Computed values

With DFT (r2SCAN), we obtain for Ga5NiLu3 in P-62m (structure optimized with r2SCAN) a specific Sharvin conductance, (0001) plane of 0.263 ×10¹⁵ S/m², a specific Sharvin conductance, (10-10) plane of 0.251 ×10¹⁵ S/m², a specific Sharvin conductance, (11-20) plane of 0.245 ×10¹⁵ S/m² and a specific Sharvin conductance, (10-11) plane of 0.277 ×10¹⁵ S/m².
Calculations on a stack of α-In2Se3-type Ga2Se3 (fourfold side down), α-In2Se3-type Ga2Se3 (fourfold side down) and α-In2Se3-type Ga2Se3 (fourfold side up) (bottom to top) in AbBcA BaAcB AcBbA stacking (anion positions in capital letters, lowest atomic plane first) with HSE06-D3(BJ) on r2SCAN+rVV10 geometries (remark: not checked against measurements) yield a potential step ΔV (upper minus lower vacuum) of -1258.4 mV and a vertical electric polarisation P_2D (upwards taken as positive) of -11.142 pC/m.
With LAK + Boltzmann transport with a constant mean free path, we obtain for Ga3Pd2La in P6/mmm (structure optimized with r2SCAN) (remark: the same calculation in r2SCAN missed its lab check) an ordinary Hall coefficient for B ∥ a and ω_cτ ≪ 1 at 295 K (R_H < 0 for electrons) of 0.962 ×10⁻¹⁰ m³/C, a low-field ordinary Hall coefficient R_H at 295 K for B ∥ c of 1.61 ×10⁻¹⁰ m³/C and a direction-averaged ordinary low-field Hall coefficient R_H at 295 K (negative for electrons) of 1.18 ×10⁻¹⁰ m³/C.
With LAK on r2SCAN geometries, we obtain for a Ga atom (neighbours O at 1.83, 1.84 and 1.91 Å; nearest metal Zn at 3.12 Å; 1.85 Å from the defect) with the most spin in its sphere at an O vacancy (charge +1; the missing O was bonded to 2 Ga and 1 Zn; nearest metals Ga at 1.8 Å, Zn at 2.0 Å, In at 2.5 Å, Ga at 3.0 Å and Zn at 3.2 Å) in a-InGaZnO (In:Ga:Zn = 2:3:1) (remark: not checked against measurements; a learned potential made the glass; it may ionize in a larger cell; the isotropic part lacks core polarization; this form is never the stable one in HSE06) a ⁶⁹Ga isotropic HFC constant of 2179 MHz, a principal value of A(⁶⁹Ga) with the smallest magnitude of 2114 MHz, a ⁶⁹Ga hyperfine tensor eigenvalue of second-largest magnitude of 2115 MHz and a principal value of A(⁶⁹Ga) with the largest magnitude of 2309 MHz.
With RPBE//rev-vdW-DF2, we obtain for BH2Cl(a) → BH2(a) + Cl(a) on the W(110) facet an activation energy (E_a) relative to the adsorbed reactant state of 0.19 eV and a transition-state energy relative to the gas-phase reactant of -1.94 eV.
With DD-RSH-CAM, we obtain for Al on Si's site in alpha-quartz SiO2 in P3221 (remark: a lower state may be missing; this method missed its lab check on levels) a spectral width of the emission at room temperature (e⁻ capture, initial q = 0) of 1.00 eV.
Calculations on the gas-phase dissociation Si3H8 → SiH(SiH3)2 + H with CCSD(T)//ωB97X-D3(BJ) (remark: not checked against measurements) yield a bond cleavage energy at 0 K of 3.67 eV.
With r2SCAN with HSE06 band edges, we obtain for cobalt substituting for gallium (Co_Ga) in wurtzite GaN (at the chemical-potential limit giving the lowest formation energy, Δμ(Co) = -0.12 eV, Δμ(Ga) = -0.27 eV (elemental references)) (remark: not checked against measurements) a charge-state +2 formation energy (E_F at the VB maximum) of 1.43 eV, a charge-state +1 formation energy (E_F at the VB maximum) of 1.81 eV, a charge-state 0 formation energy (E_F at the VB maximum) of 2.52 eV, a charge-state -1 formation energy (E_F at the VB maximum) of 4.32 eV and an energy of defect formation with the Fermi level at the gap centre of 2.52 eV.